| crystal | space group | theory | remark | energy relative to the composition-weighted average of Ca3As2P and Sr3As2P in their P-62m forms [meV/atom] |
|---|---|---|---|---|
| orthorhombic As4CaP2Sr5 | #38 | vdW-DF-cx | doubtful: it includes the strain energy of another functional's geometry | 5.888 |